DFT results

formula & symmetry & system & method & remark & result & observed \\
\hline
BaCaF4 & P4/mmm & +3% biaxial strain in the (001) plane & MACE-MPA-0 (machine-learned potential) & - & volume per atom 18.1 Å³/atom & - \\
tetragonal CuAuRe2O8 & #82 & - & mBJ & doubtful & orientationally averaged effective hole mass (harmonic average) 3.923 m_0 & - \\
hexagonal BaS (barium sulfide) & #194 & starting from the NiAs-type structure & DFT (PBEsol) & - & crystallographic density Dx 4.390 g/cc; mean NN distance 3.180 Å; length of lattice vector a 4.383 Å; lattice constant c 7.703 Å; shortest Ba nearest-neighbor distance 3.180 Å & BaS (phase not stated): density 4.25 g/cm³ (cubic) \\
orthorhombic InGa2As3 & #44 & under an applied pressure of 2 GPa & GFN1-xTB (tight binding) & - & volume per atom 23.7 Å³/atom & - \\
rhombohedral ordered AlP0.5As0.5 & #160 & +0.5% (0001) biaxial strain & DFT (PBEsol) & - & strain component in the direction normal to (0001) -0.273 % & - \\
Ta3WSi2 & C2 & - & PET-MAD-S 1.6 (machine-learned potential) & - & volume per atom 15.5 Å³/atom & - \\
hexagonal ReSSe & #187 & - & PBE+D3(BJ) & - & volume per atom 17.8 Å³/atom & - \\
monoclinic SrMn2O5 & #5 & - & PBE+U & - & volume per atom 11.8 Å³/atom & - \\
orthorhombic K2MnS2 & #72 & +1.6% strain along [100], no Poisson relaxation & MACE-MPA-0+D3(BJ) (machine-learned potential) & - & energy relative to the unstrained structure 0.771 meV per atom; applied uniaxial stress (σ > 0 for tension) 0.571 GPa & - \\
BaSrZr2O6 & Amm2 & +2% biaxial strain in the (001) plane & rigid-ion Morse (force field) & doubtful & energy relative to the unstrained structure 11.64 meV per atom; mean in-plane normal stress in the tension-positive convention 6.186 GPa & - \\
trigonal Be3CS & #156 & - & PET-MAD-S 1.6+D3(BJ) (machine-learned potential) & doubtful: it relaxed to a cell whose proportions differ from the given one's by over 8% & Voigt–Reuss–Hill shear modulus 52.17 GPa; VRH Young's modulus 128.5 GPa; single-crystal elastic constant C11 256.1 GPa; single-crystal elastic constant C12 102.0 GPa; single-crystal elastic constant C13 -9.20 GPa; single-crystal elastic constant C33 126.9 GPa & - \\
orthorhombic K2CoFeF7 & #74 & - & PBE+U & - & total magnetic moment per atom 0.18 μB/atom & - \\
MoSTe & - & two-dimensional structure, -1.5% in-plane biaxial strain & HSE06@PBE & - & calculated direct band gap 2.213 eV & - \\
trigonal NiCuAl & #156 & - & PET-OMat-S (machine-learned potential) & - & volume per atom 12.4 Å³/atom & - \\
trigonal NaCsNbSe2 & #156 & - & PET-OMat-S (machine-learned potential) & - & K0 24 GPa & - \\
monoclinic ordered Si0.5Sn0.5 & #13 & - & DFT (PBE) & - & shortest Sn nearest-neighbor distance 2.797 Å & - \\